Computed values

Compound, System, Method, Remark, "Base-10 logarithm of the equilibrium fractional coverage of the intact adsorbate at 250 °C, without reactions"
amorphous SiO₂ surface bearing 4.1 OH groups per nm², "Mo(CO)6 adsorbed on a full inhibitor layer of butanoic acid (bound by nPrCOOH + OH* → C4H7O2* + H2O; 3.4 per nm²), in-plane cell area 1.45 nm², pressure of the gas 10 Pa", transition-state theory on rev-vdW-DF2//r2SCAN+rVV10, not checked against measurements; one patch of a glass that a learned potential made; the slab has a lower form; with estimated vibrations, -8.9